Simulation summary

one H₂O molecule on free-standing single-layer graphene with one O-substituted nanopore (six C atoms of one ring removed, 6 edge C → O), in the van der Waals well / r2SCAN+rVV10 / vertical distance from the center of mass (COM) to the sheet's midplane 1.59 Å / lateral distance of the center of mass from the defect center 0.00 Å / angle between the line from the molecule's O to the mean of its H and the normal that points away from the sheet 178 degrees / QTAIM charge of the molecule 0.00 e / min. r(H_mol···O_sheet) 2.31 Å / longest O-H bond length in the molecule 0.967 Å
one NO molecule on a suspended pristine bilayer of hexagonal SiO₂, in its physisorption well on the way out / r2SCAN+rVV10 / vertical distance from the center of mass (COM) to the sheet's midplane 4.34 Å / angle between the line from the molecule's N to its O and the normal that points away from the sheet 49 degrees / QTAIM charge of the molecule 0.00 e / min. r(N_mol···O_sheet) 3.15 Å / shortest distance from the molecule's O to the sheet's O 3.16 Å / N-O bond length in the molecule 1.158 Å
single O₂ molecule on suspended single-layer h-BN containing a one-ring, six-atom vacancy with 6 singly H-terminated edge atoms, at the maximum of the minimum-energy path through the sheet / r2SCAN+rVV10 (remark: the molecule can also react with the sheet) / vertical distance from the center of mass (COM) to the sheet's midplane 0.10 Å / lateral distance of the center of mass from the defect center 0.11 Å / acute angle between the molecule's axis and the sheet's normal 30 degrees / QTAIM charge of the molecule -0.05 e / min. r(O_mol···H_sheet) 2.08 Å / O-O bond length in the molecule 1.228 Å